When KH2OBr3 (space group Pc) is calculated with RPBE, the calculated E_g is 2.47 eV.
When ordered SbIn0.5Ga0.5Se2Te (space group Cm) is calculated with LDA (remark: doubtful: the cell and its end members may not have kept one structure), the ΔE_mix vs. Cm SbGaSe2Te and Cm SbInSe2Te is -4.534 meV per atom.
When Cr substituting for Mn in L12 MnPt3 (space group Pm-3m) (1 in 8) is calculated with r2SCAN (remark: doubtful: it includes the strain energy of another functional's geometry), the substitutional energy is 0.78 eV.
When a sheet of ZrTiHf4S12 is calculated with PBEsol, the E_mix (reference: ZrHf2S6 and TiHf2S6 sheets of the same type) is 2.375 meV per atom.
We ran PBEsol on PdTeSe (space group P213) and found that its volume is 21.4 Å³ per atom.
We ran PBE on a neutral F interstitial defect in CuAu-ordered In0.5Ga0.5P (space group P-4m2) (32 atoms/cell) and found that its largest host-atom relaxation distance is 0.111 Å.
We ran PBEsol on a film with its surfaces parallel to the (111) planes of Cu (t ≈ 10 Å, outermost Cu atoms replaced with Ni) and found that its E_vac − E_F is 5.30 eV.
We ran PBE+D3(BJ) on substitutional Br on the Se site in Zr2HfS5Se (space group P3m1) (on 1 of 4 sublattice sites) and found that its substitutional energy is -0.53 eV.